Computed values

When Rb8Sb2Se (space group Immm) is calculated with r²SCAN+rVV10, the elastic shear modulus is 6.9 GPa, the tensile modulus is 17.6 GPa, the ν is 0.28, the density is 3.56 g/cc, the B is 13.1 GPa and the elastic anisotropy (universal index) is 0.70. When KGdMnSe3 (space group Cmcm) is calculated with r²SCAN+rVV10, the atomic volume is 27.7 Å³ per atom. We ran DFT (r2SCAN) on InS2BrO8 (space group C2/m) and found that its energy offset between the first and second valence bands is 0.40 eV. We ran r²SCAN+rVV10 on Y₄PTe₃ (space group I4/mmm) and found that its reflectivity (450 nm) is 21 %, its reflectivity (550 nm) is 14 %, its reflectivity (633 nm) is 18 % and its reflectivity (650 nm) is 21 %. When BaMg₂NiIn (space group P4/mmm) is calculated with DFT (r2SCAN), the optical dielectric constant (real part, 633 nm) is 10 and the dielectric loss factor ε″ at 633 nm wavelength is 22. We ran DFT (r2SCAN) on Ca2YAg2 (space group P4/mbm) and found that its imaginary part of the interband dielectric function at 0.5 eV is 77, its imaginary part of the interband dielectric function at 0.75 eV is 50, its imaginary part of the interband dielectric function at 1 eV is 39, its imaginary part of the interband dielectric function at 1.25 eV is 28, its imaginary part of the interband dielectric function at 1.5 eV is 22 and its imaginary part of the interband dielectric function at 2 eV is 11. When Mg₂HfFe₉ (space group R-3m) is calculated with DFT (r2SCAN), the density of states at the Fermi level is 0.63 per eV per atom. We ran DFT (r2SCAN) on Sc₅Pd₆Ag (space group Immm) and found that its calculated electronic band gap is 0.00 eV. We ran r²SCAN+rVV10 on Tl2SeS2 (space group Cmc21) and found that its hole eff. mass (a direction) is 0.81 m_e, its m_h* along b is 0.97 m_e and its m_h* along c is 1.6 m_e. When NaPuSn₂Cl₈ (space group P-1) is calculated with r²SCAN+rVV10, the J_s is 0.17 T. When LaAgSb₂ (space group P4/nmm) is calculated with r²SCAN+rVV10, the V_zz(La) is 3.55 ×10²¹ V/m², the electric field gradient asymmetry η at the lanthanum nucleus is 0.00, the modulus of the lanthanum nuclear quadrupole coupling e²Qq/h is 17.7 MHz, the highest La NQR frequency is 3.79 MHz, the V_zz(Ag) is -0.65 ×10²¹ V/m² and the electric field gradient asymmetry η at the silver nucleus is 0.00. We ran r²SCAN+rVV10 on OsO₄ (space group I-42m) and found that its V_zz(O) is 4.50 ×10²¹ V/m², its electric field gradient asymmetry η at the oxygen nucleus is 0.01, its modulus of the oxygen nuclear quadrupole coupling e²Qq/h is 2.79 MHz and its highest O NQR frequency is 0.836 MHz. We ran DFT (r2SCAN) on FeCoIr₂ (space group I-4m2) and found that its CIE 1976 lightness is 85, its CIELAB a* is -1, its b* is -2 and its metric chroma C*_ab is 2. When Cu₂ZnTe₃ (space group Cc) is calculated with r²SCAN+rVV10, the ⟨q_Bader⟩(Cu) is 0.22 e, the ⟨q_Bader⟩(Zn) is 0.52 e and the ⟨q_Bader⟩(Te) is -0.32 e. When GeTa₂Te₄ (space group P2₁/c) is calculated with r²SCAN+rVV10, the ⟨q_Bader⟩(Ge) is -0.24 e, the ⟨q_Bader⟩(Ta) is 1.18 e and the ⟨q_Bader⟩(Te) is -0.53 e. When Ba₃Ge₂Si (space group Pnma) is calculated with DFT (r2SCAN), the Si 3p orbital occupancy per atom is 3.2 and the silicon 3p band centre (filled states only, Fermi level at zero) is -2.71 eV. We ran DFT (r2SCAN) on HfZrTiAl (space group I-4m2) and found that its magnitude of the Ti spin magnetic moment with spin-orbit coupling is 0.34 Bohr magnetons. When LiBiS2 (space group R-3m) is calculated with r²SCAN shifted to the HSE06 gap, the long-wavelength index of refraction is 3.05, the high-frequency dielectric constant ε_∞ is 9.33, the n at 589 nm is 3.46, the Δn (long-wavelength limit) is 0.121, the Δn at 589 nm is 0.149 and the direct absorption onset at α = 1 μm⁻¹ is 2.47 eV. When MgPt₂Zn₃ (space group P6/mmm) is calculated with DFT (r2SCAN), the imaginary part of the interband dielectric function at 3 eV is 6.5 and the imaginary part of the interband dielectric function at 5 eV is 6.2. When V₈Ga (space group Fmmm) is calculated with DFT (r2SCAN), the net magnetic moment μ is 0.17 μB/atom. When Y₂CuSn₆ (space group Cmmm) is calculated with DFT (r2SCAN), the elastic stiffness constant C44 is 40.5 GPa, the elastic stiffness constant C55 is 49.2 GPa and the elastic stiffness constant C66 is 44.4 GPa. We ran DFT (r2SCAN) on Ni₃Ir₁₃ (space group Amm2) and found that its largest spin magnetic moment in an atom-centered sphere is 0.83 Bohr magnetons. We ran r²SCAN+U shifted to the HSE06 gap on V₂O₃ (space group Iba2) and found that its calculated optical absorption onset relative to E_g is 0.24 eV, its direct absorption onset at α = 10 μm⁻¹ is 2.83 eV, its α_direct at λ = 589 nm is 0.00 per μm and its ideal PCE at 0.5 μm absorber thickness (direct transitions only) is 11.0 %. When TiFeGa₅ (space group P4/mmm) is calculated with DFT (r2SCAN), the elastic stiffness constant C11 is 199 GPa, the elastic stiffness constant C12 is 40.4 GPa, the elastic stiffness constant C13 is 79.8 GPa, the elastic stiffness constant C33 is 176 GPa, the elastic stiffness constant C44 is 57.0 GPa and the elastic stiffness constant C66 is 45.7 GPa. When Rb₂NaIrH₆ (space group Fm-3m) is calculated with DFT (r2SCAN), the ⟨q_Bader⟩(Rb) is 0.78 e, the ⟨q_Bader⟩(Na) is 0.86 e, the ⟨q_Bader⟩(Ir) is 0.18 e and the ⟨q_Bader⟩(H) is -0.43 e. Measurements on La2Al2O6 (R-3c) find a formation enthalpy of -3588 kJ/mol (298 K). We ran DFT (r2SCAN) on LaAlO3 (space group P-1) and found that its E_f is -3.50 eV/atom. We ran r²SCAN+rVV10 on La₄Zn₃Bi₈ (space group I-42m) and found that its resistivity–mean free path product along the worst axis is 185 ×10⁻¹⁶ Ω m². When Sc₄AsTeSe₂ (space group P2/m) is calculated with DFT (r2SCAN), the DOS at E_F with SOC is 0.50 per eV per atom. When Hf₄NiAuP₂ (space group Pm) is calculated with DFT (r2SCAN), the hafnium 5d density of states at the Fermi energy per eV per hafnium atom is 0.77, the nickel 3d density of states at the Fermi energy per eV per nickel atom is 0.62, the gold 5d density of states at the Fermi energy per eV per gold atom is 0.14 and the phosphorus 3p density of states at the Fermi energy per eV per phosphorus atom is 0.070. We ran DFT (r2SCAN) on BaTa₂O₆ (space group P4/mmm) and found that its atomic volume is 14.1 Å³ per atom. When La3Ru2Zn (space group P4/mmm) is calculated with DFT (r2SCAN), the CIE 1976 lightness is 80, the CIELAB a* is 0.00, the b* is 1 and the metric chroma C*_ab is 1. We ran DFT (r2SCAN) on Ti5VRh6 (space group Immm) and found that its elastic stiffness constant C11 is 281 GPa, its elastic stiffness constant C12 is 151 GPa, its elastic stiffness constant C13 is 166 GPa, its elastic stiffness constant C22 is 331 GPa, its elastic stiffness constant C23 is 162 GPa and its elastic stiffness constant C33 is 277 GPa.